Computed values

| crystal | system | method | remark | result |
|---|---|---|---|---|
| isolated Mo adatom on NH-terminated TiN(111) (1 ML NH on the sites of the next N layer) | - | rev-vdW-DF2 | the same calculation in r2SCAN+rVV10 missed its lab check on barriers; the search for paths was incomplete; the adatom is metastable, as it's lower once it enters or rearranges the surface; it may sink or react before it hops; it has partly or wholly broken a bond of the surface; an idealized termination | hopping diffusion barrier in the easiest direction 1.507 eV |
| the gas-phase dissociation CoH(cod)⁻ → Co(cod)⁻ + H | cod: 1,5-cyclooctadiene | ωB97M-V//ωB97X-D3(BJ) | not checked against measurements; spin-contaminated; a ground state's spin is unsure | dissociation energy at 0 K 3.26 eV |
| polar orthorhombic (Pca21) HfO2 with Ba on 6.25% of the cation sites and Nb on 12.5% of the cation sites | stress-free, one quasi-random Hf26Nb4Ba2O64 cell, lowest unconstrained path found for polarization reversal in 32 formula units | r2SCAN+rVV10 | the saddle is unconfirmed | volume per cation site (at the transition state) 34.43 Å³; computed band gap (at the transition state) 3.3 eV |
| a free-standing (001) film of 6 cation layers cut from monoclinic (P21/c) ZrO2 | 2×1 cell, bare, doped with 1 Zn for Zr and 1 O vacancy per 54 Å² cell, dopants in the outermost cation layer | one-shot HSE06 on r2SCAN+rVV10 orbitals and geometries | not checked against measurements; the k-mesh can miss a band edge | ionisation energy (face near the dopants) 8.02 eV; ionisation energy (far face) 8.60 eV; electron affinity (face near the dopants) 2.76 eV; electron affinity (far face) 3.34 eV; computed band gap (counting any surface states) 5.3 eV |